VCa2AsO7 in Cm by DD-r2SCANH -> theoretical energy band gap 6.99 eV
Zn2SnGeAs4 in I-4 by TASK -> theoretical energy band gap 0.95 eV
RhSrKF6 in P312 by r²SCAN -> theoretical energy band gap 2.62 eV
HgCs2GeSe4 in I-42m by WC -> theoretical energy band gap 1.49 eV
L12 InPt3 in Pm-3m, uniaxial strain ∥ [001]: +3.6% by vdW-DF3-opt1 -> theoretical energy band gap 0.00 eV; vs expt.: unstrained InPt3 (Cu3Au type, Pm-3m): band gap = 0 eV (a metal, no gap)
Y2S2BrI in Pmm2, at the lattice parameters of Sc2S2BrI by MVS -> theoretical energy band gap 2.58 eV
RbSbO2 in C2/c by vdW-DF2 -> theoretical energy band gap 2.08 eV
Au2PtLa in I4/mmm by HSE06 -> theoretical energy band gap 0.00 eV
bcc Mo, uniaxial strain ∥ [001]: -1.5% by HSE12s -> theoretical energy band gap 0.00 eV; vs expt.: unstrained Mo (Im-3m): band gap = 0 eV (a metal, no gap)
Pd2ZrHf in Pmmm by HSE06 -> theoretical energy band gap 0.00 eV
tetragonal YSi2, (110) biaxial strain, ε∥ = +3%, ε⊥ = 0 by r²SCAN -> theoretical energy band gap 0.00 eV; vs expt.: unstrained YSi2 (phase not stated): band gap = 0 eV (metallic, no gap)
SnHfO4 in Cmmm, under 9 GPa pressure by TM -> theoretical energy band gap 2.80 eV